Computed values

monoclinic Ga2O3, complex of gallium-site magnesium and gallium-site magnesium, charge 0, spin 1, on the Ga site with 4 O at a mean 1.84 Å and the Ga site with 6 O at a mean 2.00 Å, about C1 symmetry, nucleus: O with 2 Ga at 1.90 to 2.05 Å and 1 Mg at 1.99 Å, 3.17 Å from the atom with the most spin
functional: HSE06 hybrid DFT
¹⁷O principal hyperfine coupling constant (smallest in magnitude): 20.9 MHz
¹⁷O A-tensor eigenvalue of intermediate magnitude: 21.9 MHz
largest-magnitude principal value of the ¹⁷O hyperfine tensor: -143 MHz
core contribution to the ¹⁷O Fermi contact term: 46.7 MHz